Calculated properties

LiYI4 in No. 10, sheet, 2 layers by DFT-LDA → electron affinity 4.42 eV
CsTl2NbTe4(001) surface in No. 121, 4.5 Å film by HSE06 hybrid DFT → electron affinity 3.16 eV
1T-SnSSe, sheet, 1 layer by r2SCAN+D3(BJ) (remark: doubtful) → electron affinity 5.33 eV
SrGeF6 in Fm-3m, (001) surface, 12.6 Å film by HISS → electron affinity 2.03 eV
ThTlTe2Br(001) surface in No. 11, 9.1 Å film by r2SCAN+SOC → electron affinity 3.92 eV
Cd5OS4(100) surface in No. 119, 4.1 Å film by r2SCAN+D3(BJ) (remark: doubtful: the cells may differ in a second way, such as a distortion that only some of them made, so their differences needn't come from the stated change) → electron affinity 4.06 eV
KHBr2(11-20) surface in No. 194, 7.7 Å film by r2SCAN+rVV10 → electron affinity 1.31 eV
Cu2O3 in Fdd2, (010) surface, 5.9 Å film by HLE16 → electron affinity 8.39 eV
double perovskite La2NiRuO6(010) surface, 5.6 Å film by r2SCAN meta-GGA → electron affinity 3.94 eV
Bi2SSe2 in No. 160, sheet, 3 layers by rVV10 (remark: doubtful) → electron affinity 6.17 eV
MgAg2GeO4(100) surface in No. 82, 5.0 Å film by HSE06 hybrid DFT → electron affinity 3.94 eV
rhenium ditelluride, sheet by DFT-LDA → electron affinity 3.87 eV
HgZn4S2Te3(010) surface in No. 8, 4.1 Å film by HISS+SOC → electron affinity 2.97 eV
VCoNi2Si5(010) surface in No. 44, 3.8 Å film by DFT (PBEsol) → electron affinity 4.51 eV
AlB3As4(11-20) surface in No. 160, 8.7 Å film by r2SCAN meta-GGA → electron affinity 4.55 eV
SrZn2P2 in P-3m1, (11-20) surface, 4.0 Å film by r2SCAN meta-GGA → electron affinity 2.34 eV
ordered LiTe0.5S1.5(001) surface in No. 14, 11.5 Å film by HSE06 hybrid DFT → electron affinity 4.18 eV
Cd4HgSeTe4(010) surface in No. 8, 9.1 Å film by HSE06 hybrid DFT → electron affinity 3.84 eV
Pb2CdTe3 in P-3m1, (10-10) surface, 11.6 Å film by optB88-vdW → electron affinity 4.23 eV
Y2OS2(001) surface in No. 14, 6.7 Å film by GAM → electron affinity 3.35 eV
MgBeSe2(110) surface in No. 122, 4.0 Å film by HSE06 hybrid DFT → electron affinity 2.54 eV
Zr2Se3Te, sheet by DFT (PBEsol) → electron affinity 5.14 eV
B4CO4, (110) film, about 12 Å thick (on the ordered crystal's own axes), with Se for the outermost O by HSE06 hybrid DFT → electron affinity 3.41 eV
Y2NiZnO6 in R-3, (11-20) surface, 8.1 Å film by r2SCAN meta-GGA → electron affinity 5.84 eV
YCuSe2(11-20) surface in No. 156, 4.0 Å film by N12-SX → electron affinity 2.70 eV
orthorhombic BeSiN2 in Pna21, (100) surface, 5.0 Å film by WC → electron affinity 2.50 eV
MgNiO3 in Pnma, (100) surface, 10.2 Å film by HSE06 hybrid DFT (remark: doubtful: this k-mesh is coarse for a metal) → electron affinity 6.28 eV
PbMn2Cl6(10-11) surface in No. 162, 12.4 Å film by r2SCAN meta-GGA → electron affinity 3.67 eV
trirutile-type MgBi2O6(001) surface, 14.7 Å film by DFT (PBEsol) → electron affinity 6.60 eV
ordered Ge0.4Si0.6(001) surface in No. 15, 9.3 Å film, hydrogen-capped by HSE06 hybrid DFT → electron affinity 3.19 eV
barium yttrium tantalate(100) surface in No. 87, 11.8 Å film by MS1 → electron affinity 1.76 eV
alpha-cristobalite germania(101) surface in No. 92, 12.3 Å film by DFT (PBEsol) → electron affinity 5.32 eV